Computed values

- breyite (CaSiO3): DFT-r2SCAN BTE-calculated LTC along the a axis at 300 K using r2SCAN 2.83 W/(m·K), lattice thermal conductivity along the b axis at 300 K (BTE, r2SCAN) 2.83 W/(m·K), c-axis phonon thermal conductivity κph at T = 300 K (Boltzmann transport equation, r²SCAN meta-GGA) 2.82 W/(m·K), phonon mean free path at which the normalized cumulative κL reaches 0.5 (BTE with r2SCAN, T = 300 K) 19.1 nm, isotopically pure average lattice thermal conductivity at 300 K (r2SCAN, BTE) 2.98 W/(m·K), 4-phonon to total scattering rate ratio for heat-carrying modes (phonon BTE, r2SCAN, 300 K) 6.6 %; vs experiment: thermal conductivity = 2.6 W/(m K) (wollastonite, ceramic), thermal conductivity = 2.5 W/(m K) (wollastonite)
- Hf2Zn3O7 in Cmc21: DFT-r2SCAN BTE-calculated LTC along the a axis at 300 K using r2SCAN 3.41 W/(m·K), lattice thermal conductivity along the b axis at 300 K (BTE, r2SCAN) 3.39 W/(m·K), c-axis phonon thermal conductivity κph at T = 300 K (Boltzmann transport equation, r²SCAN meta-GGA) 3.24 W/(m·K), phonon mean free path at which the normalized cumulative κL reaches 0.5 (BTE with r2SCAN, T = 300 K) 43.0 nm, isotopically pure average lattice thermal conductivity at 300 K (r2SCAN, BTE) 3.36 W/(m·K), 4-phonon to total scattering rate ratio for heat-carrying modes (phonon BTE, r2SCAN, 300 K) 7.1 %
- CsTe4 in P21/c: DFT-r2SCAN BTE-calculated LTC along the a axis at 300 K using r2SCAN 0.31 W/(m·K), lattice thermal conductivity along the b axis at 300 K (BTE, r2SCAN) 0.36 W/(m·K), c-axis phonon thermal conductivity κph at T = 300 K (Boltzmann transport equation, r²SCAN meta-GGA) 0.28 W/(m·K), phonon mean free path at which the normalized cumulative κL reaches 0.5 (BTE with r2SCAN, T = 300 K) 9.9 nm, isotopically pure average lattice thermal conductivity at 300 K (r2SCAN, BTE) 0.32 W/(m·K), 4-phonon to total scattering rate ratio for heat-carrying modes (phonon BTE, r2SCAN, 300 K) 10.4 %
- AgLaCa2F8 in I4/mmm: DFT-r2SCAN BTE-calculated LTC along the a axis at 300 K using r2SCAN 2.90 W/(m·K), lattice thermal conductivity along the b axis at 300 K (BTE, r2SCAN) 2.90 W/(m·K), c-axis phonon thermal conductivity κph at T = 300 K (Boltzmann transport equation, r²SCAN meta-GGA) 2.72 W/(m·K), phonon mean free path at which the normalized cumulative κL reaches 0.5 (BTE with r2SCAN, T = 300 K) 17.6 nm, isotopically pure average lattice thermal conductivity at 300 K (r2SCAN, BTE) 2.84 W/(m·K), 4-phonon to total scattering rate ratio for heat-carrying modes (phonon BTE, r2SCAN, 300 K) 10.7 %
- zircon-type ScAsO4 in I41/amd: DFT-r2SCAN BTE-calculated LTC along the a axis at 300 K using r2SCAN 9.51 W/(m·K), lattice thermal conductivity along the b axis at 300 K (BTE, r2SCAN) 9.51 W/(m·K), c-axis phonon thermal conductivity κph at T = 300 K (Boltzmann transport equation, r²SCAN meta-GGA) 11.92 W/(m·K), phonon mean free path at which the normalized cumulative κL reaches 0.5 (BTE with r2SCAN, T = 300 K) 25.5 nm, isotopically pure average lattice thermal conductivity at 300 K (r2SCAN, BTE) 10.33 W/(m·K), 4-phonon to total scattering rate ratio for heat-carrying modes (phonon BTE, r2SCAN, 300 K) 6.4 %
- Hg2BeTe3 in Cmc21: r2SCAN+rVV10 BTE-calculated LTC along the a axis at 300 K using r2SCAN 0.64 W/(m·K), lattice thermal conductivity along the b axis at 300 K (BTE, r2SCAN) 0.73 W/(m·K), c-axis phonon thermal conductivity κph at T = 300 K (Boltzmann transport equation, r²SCAN meta-GGA) 0.78 W/(m·K), phonon mean free path at which the normalized cumulative κL reaches 0.5 (BTE with r2SCAN, T = 300 K) 58.1 nm, isotopically pure average lattice thermal conductivity at 300 K (r2SCAN, BTE) 0.72 W/(m·K), 4-phonon to total scattering rate ratio for heat-carrying modes (phonon BTE, r2SCAN, 300 K) 31.0 %
- Zn5Se4S in Imm2: r2SCAN+rVV10 BTE-calculated LTC along the a axis at 300 K using r2SCAN 15.95 W/(m·K), lattice thermal conductivity along the b axis at 300 K (BTE, r2SCAN) 13.59 W/(m·K), c-axis phonon thermal conductivity κph at T = 300 K (Boltzmann transport equation, r²SCAN meta-GGA) 14.81 W/(m·K), phonon mean free path at which the normalized cumulative κL reaches 0.5 (BTE with r2SCAN, T = 300 K) 264.9 nm, isotopically pure average lattice thermal conductivity at 300 K (r2SCAN, BTE) 15.33 W/(m·K), 4-phonon to total scattering rate ratio for heat-carrying modes (phonon BTE, r2SCAN, 300 K) 15.3 %
- SnZr3O8 in P-43m: DFT-r2SCAN BTE-calculated LTC along the a axis at 300 K using r2SCAN 4.17 W/(m·K), lattice thermal conductivity along the b axis at 300 K (BTE, r2SCAN) 4.17 W/(m·K), c-axis phonon thermal conductivity κph at T = 300 K (Boltzmann transport equation, r²SCAN meta-GGA) 4.17 W/(m·K), phonon mean free path at which the normalized cumulative κL reaches 0.5 (BTE with r2SCAN, T = 300 K) 6.3 nm, isotopically pure average lattice thermal conductivity at 300 K (r2SCAN, BTE) 4.19 W/(m·K), 4-phonon to total scattering rate ratio for heat-carrying modes (phonon BTE, r2SCAN, 300 K) 11.0 %
- YMoO3 in Pnma: DFT-r2SCAN (remark: without scattering by spins) BTE-calculated LTC along the a axis at 300 K using r2SCAN 3.27 W/(m·K), lattice thermal conductivity along the b axis at 300 K (BTE, r2SCAN) 2.63 W/(m·K), c-axis phonon thermal conductivity κph at T = 300 K (Boltzmann transport equation, r²SCAN meta-GGA) 2.67 W/(m·K), isotopically pure average lattice thermal conductivity at 300 K (r2SCAN, BTE) 2.88 W/(m·K), phonon thermal conductivity κph in the direction where it is highest, from the Boltzmann equation with r2SCAN at 300 K 3.27 W/(m·K)
- stannite-type HgCu2GeTe4: DFT-r2SCAN (remark: without scattering by electrons) BTE-calculated LTC along the a axis at 300 K using r2SCAN 2.82 W/(m·K), lattice thermal conductivity along the b axis at 300 K (BTE, r2SCAN) 2.82 W/(m·K), c-axis phonon thermal conductivity κph at T = 300 K (Boltzmann transport equation, r²SCAN meta-GGA) 2.22 W/(m·K), isotopically pure average lattice thermal conductivity at 300 K (r2SCAN, BTE) 2.64 W/(m·K), phonon thermal conductivity κph in the direction where it is highest, from the Boltzmann equation with r2SCAN at 300 K 2.82 W/(m·K)
- YTlP2Se6 in P21: r2SCAN+rVV10 BTE-calculated LTC along the a axis at 300 K using r2SCAN 0.83 W/(m·K), lattice thermal conductivity along the b axis at 300 K (BTE, r2SCAN) 0.86 W/(m·K), c-axis phonon thermal conductivity κph at T = 300 K (Boltzmann transport equation, r²SCAN meta-GGA) 0.48 W/(m·K), phonon mean free path at which the normalized cumulative κL reaches 0.5 (BTE with r2SCAN, T = 300 K) 35.9 nm, isotopically pure average lattice thermal conductivity at 300 K (r2SCAN, BTE) 0.73 W/(m·K), 4-phonon to total scattering rate ratio for heat-carrying modes (phonon BTE, r2SCAN, 300 K) 9.6 %
- AlInCu2S4 in I-4: DFT-r2SCAN BTE-calculated LTC along the a axis at 300 K using r2SCAN 6.52 W/(m·K), lattice thermal conductivity along the b axis at 300 K (BTE, r2SCAN) 6.52 W/(m·K), c-axis phonon thermal conductivity κph at T = 300 K (Boltzmann transport equation, r²SCAN meta-GGA) 5.98 W/(m·K), phonon mean free path at which the normalized cumulative κL reaches 0.5 (BTE with r2SCAN, T = 300 K) 172.3 nm, isotopically pure average lattice thermal conductivity at 300 K (r2SCAN, BTE) 6.36 W/(m·K), 4-phonon to total scattering rate ratio for heat-carrying modes (phonon BTE, r2SCAN, 300 K) 15.0 %